First-principles data

tetragonal SnAuSrLiP [P4/nmm] by DFT (r2SCAN) → formation energy -0.76 eV per atom
trigonal ScMgTe2 [P-3m1] by DFT (r2SCAN) → formation energy -1.14 eV per atom
tetragonal RhLaSi3 [I4mm] by DFT (r2SCAN) → formation energy -0.86 eV per atom
K2Si2O5 [C2/c] by r2SCAN+rVV10 → formation energy -2.75 eV per atom [measured: K2Si2O5 (γ): formation enthalpy -593.5 kcal/mol (298 K)]